DFT results

Calculations on Hg4TeSO8 [P2] with rev-vdW-DF2 yield a formation energy of -0.82 eV per atom. With DFT (PBEsol), we obtain for Lu2S2Te [Immm] (remark: doubtful: it relaxed to a cell whose proportions differ from the given one's by over 8%) a volume of 27.2 Å³ per atom. Calculations on Ba2PbZr3O9 [C2] with HSE06+BSE yield a refractive index at 589 nm with excitons of 2.338. Calculations on the (100) surface of Au4Cu [I4/m] (12.8 Å film) with hybrid DFT (HSE06) yield a density of states within about 0.2 eV of the Fermi level of 0.208 states/eV per atom. With PBEsol+DMFT, we obtain for K2MnI3Cl3 [Fmm2] a calculated band gap of 0.25 eV. Calculations on Sr4SbBr5 [C2/m] with PET-OMat-S (machine-learned potential) yield a volume of 40.2 Å³ per atom. With SevenNet-l3i5 (machine-learned potential), we obtain for NiSn6Bi [C2/m] a shear modulus (Hill average) of 5.87 GPa, a Young's modulus (Hill average) of 16.72 GPa, a Poisson's ratio (Hill average) of 0.425, a longitudinal speed of sound in a polycrystal of 2.551 km/s, a transverse speed of sound in a polycrystal of 0.921 km/s and an elastic Debye temperature of 100.9 K. With PBE0, we obtain for K2AuI3Br2 [P-1] a calculated band gap of 1.26 eV.